At the r2SCAN meta-GGA level, the (11-23) surface of Cu6Ge (R-3m) shows a workfunction of 4.7 eV. At the r2SCAN meta-GGA level, the (11-20) face of Al1 Ru7 Ti6 (#148) shows a workfunction of 4.2 eV. According to r2SCAN meta-GGA, the (11-20) face of Hf4 Ir2 Mn1 Re1 (#166) (no spin) has a workfunction of 4.5 eV. According to r2SCAN meta-GGA, the (01-11) face of Al2 Ge2 Mg1 (#164) has a workfunction of 3.8 eV. According to r2SCAN meta-GGA, the (1 1 2) face of Co1 Ni1 Si4 (#123) (no spin) has a workfunction of 5.0 eV. According to r2SCAN meta-GGA, the (1 0 1) face of K1 Ni2 P4 (#139) (no spin) has a workfunction of 3.0 eV. At the DFT (PBEsol) level, the (001) surface of CaYNiGa3 (P-4m2) (no spin) shows a workfunction of 2.6 eV. At the r²SCAN+rVV10 level, the (1 0 1) face of Ge1 Hf1 (#63) shows a workfunction of 4.2 eV. At the r2SCAN meta-GGA level, the (211) surface of TaW2Mo (Fm-3m) shows a workfunction of 4.1 eV. At the r2SCAN meta-GGA level, the (3 1 0) face of Li4 Mg4 Yb1 (#139) shows a workfunction of 2.9 eV. At the r2SCAN meta-GGA level, the (2 1 1) face of Hf1 P1 Zr2 (#86) shows a workfunction of 3.8 eV. At the r2SCAN meta-GGA level, the (1 0 1) face of Ga2 Ge1 Pt3 Si3 (#59) shows a workfunction of 4.8 eV.